Computed values

Ru3V (I4/mmm)
functional: optPBE-vdW
DOS within ~0.2 eV of EF: 1.165 states/eV per atom
mean magnitude of the group velocity on the Fermi surface: 4.090 10⁵ m/s

tin selenide (Pm-3m), cell parameters taken from SnTe
functional: HSE06
DOS within ~0.2 eV of EF: 0.247 states/eV per atom
mean magnitude of the group velocity on the Fermi surface: 5.612 10⁵ m/s

L1₂-ordered AgPt3, -0.5% [110] uniaxial strain
functional: r²SCAN
remark: doubtful
DOS within ~0.2 eV of EF: 0.888 states/eV per atom

AgTi2 (I4/mmm), -1.5% [001] uniaxial strain
functional: r²SCAN
DOS within ~0.2 eV of EF: 0.525 states/eV per atom
mean magnitude of the group velocity on the Fermi surface: 3.950 10⁵ m/s
strain energy: 0.399 meV/atom
σ (uniaxial, tension positive): -0.841 GPa

dizirconium silicide (I4/mcm), +1.5% strain along [001], no Poisson relaxation
functional: optB88-vdW
DOS within ~0.2 eV of EF: 0.586 states/eV per atom

HfCoCu2Se4 (I-42m)
functional: vdW-DF-cx
DOS within ~0.2 eV of EF: 0.346 states/eV per atom
near-EF spin polarization: -96.19 %
largest single-site spin moment (m_max): 2.102 μ_B

AlCuCr (I4mm)
functional: mBEEF
remark: not the ground state; doubtful
DOS within ~0.2 eV of EF: 0.560 states/eV per atom
mean magnitude of the group velocity on the Fermi surface: 3.057 10⁵ m/s

NiLaO3 (P4/mbm)
functional: LDA+U
DOS within ~0.2 eV of EF: 0.144 states/eV per atom
near-EF spin polarization: 100 %
largest single-site spin moment (m_max): 1.159 μ_B

Ni2ZrSi2 (I4/mmm), (001)-plane biaxial strain: -1%
functional: vdW-DF
DOS within ~0.2 eV of EF: 0.614 states/eV per atom

RhCo7 (P-6m2)
functional: HISS
DOS within ~0.2 eV of EF: 0.222 states/eV per atom
near-EF spin polarization: -22.77 %
largest single-site spin moment (m_max): 2.195 μ_B

BiPbIn3 (P21/m)
functional: LDA
remark: doubtful
DOS within ~0.2 eV of EF: 0.426 states/eV per atom

U3Si2C2 (I4/mmm)
functional: GGA-PBEsol
DOS within ~0.2 eV of EF: 1.556 states/eV per atom
near-EF spin polarization: 55.73 %
largest single-site spin moment (m_max): 1.238 μ_B